Formula	Symmetry	Functional	Result
MoO(P2O7)	P21/c	r2SCAN shifted to the HSE06 gap	n (λ = 589 nm, E at 35° to c) 1.82; refractive index along the b axis at 589 nm 1.93; refractive index for 589 nm light polarised at an angle of 15° to the a-axis 1.99
Br1 Hg1 In1 Se1	P3m1, no. 156	r2SCAN+rVV10 shifted to the HSE06 gap	ordinary refractive index at 589 nm 2.68; refractive index n in the crystallographic c direction at λ = 589 nm 3.13
BaRhF5 (barium rhodium fluoride)	P2_12_12_1, no. 19	r2SCAN shifted to the HSE06 gap	refractive index at 589 nm for light polarized along a 1.71; refractive index along the b axis at 589 nm 1.69; refractive index n in the crystallographic c direction at λ = 589 nm 1.73
TlAuThTe3	Cmcm	r2SCAN+rVV10 shifted to the HSE06 gap	refractive index at 589 nm for light polarized along a 4.40; refractive index along the b axis at 589 nm 4.10; refractive index n in the crystallographic c direction at λ = 589 nm 4.15
CaAl2P2	P63/mmc	r2SCAN shifted to the HSE06 gap	ordinary refractive index at 589 nm 3.26; refractive index n in the crystallographic c direction at λ = 589 nm 3.55
Cr2 O11 Te4	P2_1/c, no. 14	r2SCAN+U shifted to the HSE06 gap	refractive index for 589 nm light polarised at an angle of 30° to the a-axis 2.06; refractive index along the b axis at 589 nm 2.12; n (λ = 589 nm, E at 21° to c) 2.16
ordered Mg0.75Hg0.25S	Pmn2_1, no. 31	r2SCAN shifted to the HSE06 gap	refractive index at 589 nm for light polarized along a 2.24; refractive index along the b axis at 589 nm 2.22; refractive index n in the crystallographic c direction at λ = 589 nm 2.24
Na2MnAlS4 (sodium manganese aluminum sulfide)	I-4, no. 82	r2SCAN shifted to the HSE06 gap	ordinary refractive index at 589 nm 2.34; refractive index n in the crystallographic c direction at λ = 589 nm 2.29
Na2GaRhO4	P2/m	r2SCAN shifted to the HSE06 gap	refractive index at 589 nm normal to the ab plane 1.93; refractive index at 589 nm for light polarized along a 2.14; refractive index along the b axis at 589 nm 2.14
ZrSnO4 (zirconium tin oxide)	Cmmm, no. 65	r2SCAN shifted to the HSE06 gap	refractive index at 589 nm for light polarized along a 1.98; refractive index along the b axis at 589 nm 2.00; refractive index n in the crystallographic c direction at λ = 589 nm 2.10
C8H12FeKN8	C2/c, no. 15	r2SCAN+rVV10 shifted to the HSE06 gap	refractive index for 589 nm light polarised at an angle of 49° to the a-axis 1.63; n (λ = 589 nm, E at 31° to c) 1.65; refractive index along the b axis at 589 nm 1.65
PdCrO4 (palladium chromium oxide)	Cmcm, no. 63	r2SCAN shifted to the HSE06 gap	refractive index at 589 nm for light polarized along a 3.50; refractive index along the b axis at 589 nm 3.82; refractive index n in the crystallographic c direction at λ = 589 nm 4.50
Cl5 F1 Tl2 V1	I4mm, no. 107	r2SCAN+U+rVV10 shifted to the HSE06 gap	ordinary refractive index at 589 nm 2.21; refractive index n in the crystallographic c direction at λ = 589 nm 2.31
RbMg4BiSb2 (rubidium magnesium bismuth antimonide)	P4/mmm, no. 123	r2SCAN+rVV10 shifted to the HSE06 gap	ordinary refractive index at 589 nm 3.62; refractive index n in the crystallographic c direction at λ = 589 nm 3.69
BaNi2S3 (barium nickel sulfide)	P4_12_12, no. 92	r2SCAN shifted to the HSE06 gap	ordinary refractive index at 589 nm 2.77; refractive index n in the crystallographic c direction at λ = 589 nm 3.18
As2 Gd5 I1 O10	C2/m, no. 12	r2SCAN shifted to the HSE06 gap	n (λ = 589 nm, E at 3° to c) 2.11; refractive index along the b axis at 589 nm 2.16; RI at 589 nm (almost normal to the bc plane) 2.19